formula & symmetry & functional & volume per atom [Å³/atom] \\
\hline
In5AlAs3Bi3 & P3m1 & vdW-DF3-opt2 & 33 \\
Zn2GaAl & C2/m & r²SCAN & 15 \\
CdHgSe$_{4}$Zn$_{2}$ & No. 160 & PET-MAD-S 1.6+D3(BJ) (machine-learned potential) & 25 \\
Ga$_{3}$NiSr & No. 107 & SevenNet-l3i5 (machine-learned potential) & 20 \\